Calculated properties

Interstitial As in galena (PbS) [Fm-3m] was studied in r2SCAN+rVV10 (remark: the guest may have taken a host atom's site), where its distance from the As atom to its nearest neighbour, S (charge +3) equals 2.23 Å.